Computed values

CuPt-ordered In0.5Ga0.5Sb / WC / volume: 32.2 Å³ per atom
Ge4SiC3 (space group P3m1) / rev-vdW-DF2 / volume: 14.9 Å³ per atom